r2SCAN ΔSCF on r2SCAN+rVV10 geometries predicts that a C atom (bonded to 2 H, C and Zn; C-C 1.53 Å, C-Zn 1.92 Å) of intact adsorbed ZnEt2 on fluorinated monoclinic HfO2(-111) surface (18.3 F/nm²) (coverage 0.76 per nm²) (remark: its lab check passed, but had no case like this; the surface is metastable, as it has a lower form; a bond of the surface opens) has a core-level C 1s binding energy (from the vacuum level of the adsorbate-free surface, calibrated to one measured line) of 289.06 eV.
r2SCAN ΔSCF on r2SCAN+rVV10 geometries gives a C atom (in CH3In; bonded to 3 H and In) of the adsorbed product of the step O-H* + O-InMe2* → (O)2InMe* + CH4 (earlier: InMe3 binds at O-H and loses Me as CH4) on hydroxylated α-Al2O3(0001), with 15.3 bridging OH per nm² (coverage 0.73 per nm²) (remark: its lab check passed, but had no case like this; the product may have lower forms) a core-level C 1s binding energy (from the vacuum level of the adsorbate-free surface, calibrated to one measured line) of 288.56 eV.
r2SCAN ΔSCF on r2SCAN+rVV10 geometries gives a C atom (in C12H21O5Ti; bonded to 3 C and Ti; C-C 1.46 to 1.53 Å, C-Ti 2.18 Å) of the adsorbed product of the step O-Ti(C5Me5)(OMe)2* + O3 → O-Ti(OMe)2(C5Me5O3)* (earlier: Ti(C5Me5)(OMe)3 binds at O-H and loses OMe as MeOH) on α-cristobalite SiO2 (101) with silanol number αOH = 4.9 nm⁻² (single silanols) (coverage 0.61 per nm²) (remark: its lab check passed, but had no case like this; the product may have lower forms) a core-level C 1s binding energy (from the vacuum level of the adsorbate-free surface, calibrated to one measured line) of 289.51 eV.
r2SCAN ΔSCF on r2SCAN+rVV10 geometries gives a C atom (in C10H29N5Ta; bonded to 2 H and N, and to Si of the surface) of reacted Ta(NMe2)5 (split into C8H23N4Ta (on N and Si), H (on N) and C2H6N (on Si)) on bare β-Si3N4(0001) (coverage 0.67 per nm²) (remark: its lab check passed, but had no case like this; the surface is metastable, as it has a lower form; other products may be lower) a core-level C 1s binding energy (from the vacuum level of the adsorbate-free surface, calibrated to one measured line) of 290.25 eV.